Sr2(AsO4)Cl (space group Cmce) by DFT-r2SCAN -> volumetric mass density 4.07 g/cm3, energy above the convex hull of competing phases -11 meV/atom, cohesive energy per atom 5.01 eV atom⁻¹
HfTiRu4Ge2 (space group R-3m), (01-15) surface by DFT-r2SCAN -> surface energy 2.51 J/m²